| Formula | Case | Functional | Result |
|---|---|---|---|
| gaseous SeOCl2⁻ | doublet, anion of: dichlorooxoselenium | ωB97X-D3(BJ) | Se-O distance 1.620 Å; Se-Cl distance (center to ligand) 2.459 Å; Cl-Se-Cl angle 164 degrees; Cl-Se-O angle 98 degrees |
| gaseous SeO2Br2⁻ | doublet, anion of: dibromodioxoselenium | ωB97X-D3(BJ) | Se-O distance (center to ligand) 1.607 Å; Se-Br distance (center to ligand) 2.596 Å; Br-Se-Br angle 120 degrees; Br-Se-O angle 106 degrees; O-Se-O angle 114 degrees |
| gaseous Se(OMe)2 | name: dimethoxoselenium | ωB97X-D3(BJ) | Se-O distance (center to ligand) 1.774 Å; O-Se-O angle 100 degrees |
| gaseous SeOCl2 | name: dichlorooxoselenium | ωB97X-D3(BJ) | Se-O distance 1.588 Å; Se-Cl distance (center to ligand) 2.181 Å; Cl-Se-Cl angle 96 degrees; Cl-Se-O angle 105 degrees |
| gaseous Se(OEt) | name: ethoxoselenium | ωB97X-D3(BJ) | Se-O distance 1.759 Å |
| gaseous SeO2F⁻ | singlet, anion of: fluorodioxoselenium | ωB97X-D3(BJ) | Se-O distance (center to ligand) 1.624 Å; Se-F distance 1.849 Å; F-Se-O angle 100 degrees; O-Se-O angle 111 degrees |
| gaseous Se(OEt)⁻ | singlet, anion of: ethoxoselenium | ωB97X-D3(BJ) | Se-O distance 1.879 Å |
| gaseous SeOCl⁺ | singlet, cation of: chlorooxoselenium | ωB97X-D3(BJ) | Se-O distance 1.566 Å; Se-Cl distance 2.059 Å; Cl-Se-O angle 108 degrees |
| gaseous SeOF2 | name: difluorooxoselenium | ωB97X-D3(BJ) | Se-O distance 1.573 Å; Se-F distance (center to ligand) 1.731 Å; F-Se-F angle 92 degrees; F-Se-O angle 104 degrees |